DFT results

Crystal	Symmetry	Theory	abs. cross section per particle volume (small sphere in water, 400–700 nm) [μm²/μm³]	abs. cross section per particle volume (small sphere in water, 700–1350 nm) [μm²/μm³]
Y8IrGa2	#12	DFT (r2SCAN)	19	5.3
LuPdAs	#189	DFT (r2SCAN)	11	3.0
Sc2PdPt3Si4	#115	DFT (r2SCAN)	16	8.3
La2RhPt4Ga3	#115	DFT (r2SCAN)	19	5.2
Sr2Ni3AgSb4	#115	DFT (r2SCAN)	21	9.0
GdOs2Al2B	#123	DFT (r2SCAN)	16	7.7
Zr2GaP	#63	DFT (r2SCAN)	15	7.5
BaCu4S4	#87	DFT (r2SCAN)	8.6	23